Computed values

| Formula | Symmetry | System | Theory | Remark | Magnetization M [μB/atom] |
|---|---|---|---|---|---|
| rhombohedral CoPdMnNi | No. 160 | superlattice, 1/1 stacking | GGA-PBEsol | doubtful | 0.27 |
| FeNiAu2 | P4mm | - | GGA-PBEsol | - | 0.84 |
| orthorhombic ZrTiMn2Co2 | No. 44 | superlattice, 1/1 stacking | GGA-PBEsol | - | 0.29 |
| hexagonal FeNiGe2 | No. 191 | superlattice, 1/1 stacking | optB86b-vdW | - | 0.31 |
| Tb2CuInC | P4/mmm | - | HSE12s | - | 2.54 |
| orthorhombic Mn2Cu5Ni5 | No. 25 | superlattice, 1/1 stacking | GGA-PBEsol | not the ground state | 0.72 |
| tetragonal Cu3FeSe2S2 | No. 111 | superlattice, 2/2 stacking | r²SCAN | - | 0.38 |
| triclinic MnZnMo2O8 | No. 2 | superlattice, 2/2 stacking | HSE | - | 0.42 |
| orthorhombic MnNbCo4 | No. 51 | superlattice, 2/2 stacking | OFR2 | - | 1.53 |
| CoAu2Ni2 | I4mm | - | HSE | - | 0.75 |
| tetragonal Fe2Co4AlGa | No. 123 | superlattice, 1/1 stacking | WC | - | 1.24 |
| CrFeGe2 | Fm-3m | - | GGA-PBEsol | - | 0.45 |